Computed values

* bare monoclinic HfO2(-111), reaction InMe3 → InMe2* + Me* (dissociative adsorption), 1.31 nm² cell: r2SCAN+rVV10 (remark: the saddle may be that of another motion; charges from the smooth valence density) Bader charge QB (reacting Hf, TS) 2.61 e, Bader charge QB (reacting O, TS) -1.28 e, Bader charge QB (reacting In, TS) 1.38 e, Bader charge QB (reacting C, TS) -0.40 e